Within r2SCAN+rVV10, the reaction HfCl4 → HfCl3* + Cl* (dissociative adsorption) on clean amorphous HfO₂ surface (1.19 nm² surface cell) (remark: not checked against measurements; includes a rearrangement of the surface; one patch of a glass that a learned potential made) is found to have a ΔE_ads of the pre-reaction complex (negative when bound) of -2.82 eV.

CoCp2 adsorbed on bare α-quartz SiO2(0001), closed by siloxane bridges (molecular adsorption, coverage 0.70 nm⁻²) was studied in rev-vdW-DF2//r2SCAN+rVV10 (remark: not checked against measurements), where its adsorption energy E_ads (negative = exothermic) equals -0.38 eV.

Within r2SCAN-D4//ωB97X-D3(BJ), gas-phase POBr fragmenting into PBr and atomic oxygen (remark: not checked against measurements) is found to have a BDE at 0 K of 6.37 eV.

Within r2SCAN + Boltzmann transport with a constant relaxation time, B2 PdCu (space group Pm3̄m) (structure optimized with r2SCAN) (remark: this method missed its lab check on Hall coefficients for a constant mean free path; the mean Hall coefficient's sign depends on the scattering that is assumed) is found to have an ordinary Hall effect (OHE) coefficient at 295 K (weak field, negative for electrons) of -0.964 ×10⁻¹⁰ m³/C.